Computed values

| Formula | Space group | System | Functional | Calculated widest gap near the Fermi level [eV] | Calculated gap between filled and empty levels [eV] | measured |
|---|---|---|---|---|---|---|
| silica | I-42d | iron at the silicon position, dopant: Fe, 6.25% | PBEsol | 2.267 | 0.818 | undoped SiO2 (quartz, P3121): band gap = 9.0 eV (approximate) |
| ordered Ga0.75Al0.25P0.75As0.25 | Pmm2 | neutral arsenic on the phosphorus site (site 4 of 6), periodic cell with 32 atoms | PBEsol | 1.285 | 1.285 | - |
| HfGeO4 | C2/c | neutral O vacancy, 24-atom cell | HSE06@PBE | 4.123 | 4.123 | - |
| MgCdTe2 | P1 | Hg substituting for Cd (site 1 of 2), 1 in 8 | HSE06 | 2.175 | 2.175 | - |